DFT results

MnHgF2 in C2/m by PBEsol => volume 19 Å³ per atom
SrLaVO4 in Cmcm by SevenNet-0 (machine-learned potential) => volume 14 Å³ per atom